Computed values

LDA gives the (001) orthorhombic BaCu2S2 surface (thickness t = 20.4 Å) an electron affinity (EA) of 1.78 eV. r2SCAN predicts that the (010) monoclinic SnGeBi2Se5 surface (#8) (thickness t = 8.7 Å) has an electron affinity (EA) of 4.28 eV. PBEsol predicts that the (11-20) rhombohedral Na4HgP2 surface (#166) (thickness t = 7.5 Å) has an electron affinity (EA) of 3.04 eV. HSE06 predicts that a nanosheet of ordered GaSe0.5S0.5 has an electron affinity (EA) of 3.37 eV. PBEsol gives the (11-20) trigonal CsMnVCl6 surface (#149) (thickness t = 9.5 Å) an electron affinity (EA) of 5.26 eV. SOGGA predicts that the (11-20) rhombohedral CuGePS surface (#160) (thickness t = 9.3 Å) has an electron affinity (EA) of 4.73 eV. r2SCAN+D3(BJ)-ATM+SOC predicts that the (11-20) surface of Ba2AuCuAs2 (P-6m2) (11.0 Å film) has an electron affinity (EA) of 3.09 eV. WC gives the (010) monoclinic ordered LiBr0.5I0.5 surface (#8) (thickness t = 10.8 Å) an electron affinity (EA) of 2.14 eV. v2-sregTM gives Ni substituting for Li in a sheet of LiH2N (12.5% Ni) an electron affinity (EA) of 1.82 eV. optPBE-vdW gives the (010) surface of RbInP (C2/m) (6.2 Å film) an electron affinity (EA) of 2.68 eV. PBEsol predicts that the (11-20) rhombohedral ordered Sn0.5Ge0.5Se0.5Te0.5 surface (#160) (thickness t = 4.2 Å) has an electron affinity (EA) of 3.93 eV. PBEsol predicts that a thin (010)-oriented layer of MgSiPAs (approximately 8 Å in thickness, {110}-oriented with respect to the parent tetragonal axes) has an electron affinity (EA) of 4.34 eV. HSE06 gives the (100) orthorhombic SrMgSn surface (#62) (thickness t = 16.2 Å) an electron affinity (EA) of 4.12 eV. r2SCAN+rVV10 predicts that the (100) surface of Fr2AgAuCl6 (I4/mmm) (7.2 Å film) has an electron affinity (EA) of 4.91 eV. HSE06+D3 predicts that a sheet of HfSSe (C2/c) (2 layers) has an electron affinity (EA) of 4.89 eV. HSE06 predicts that the (010) monoclinic AgGeSiP3 surface (#8) (thickness t = 3.8 Å) has an electron affinity (EA) of 4.21 eV.